DFT results

In substituting for Zn in defect chalcopyrite zinc aluminum telluride (optimal growth conditions for forming the defect) was studied in r2SCAN+rVV10 with HSE06 band edges (remark: further charges may be stable), where its formation energy with Fermi level in mid gap equals 0.26 eV.

Within r2SCAN+rVV10 with HSE06 band edges, F substituting for Se in γ-gallium selenide (3a (0, 0, 0.29), allowed μ$_i$ giving the lowest defect ΔH$_f$) is found to have a formation energy with Fermi level in mid gap of 1.65 eV.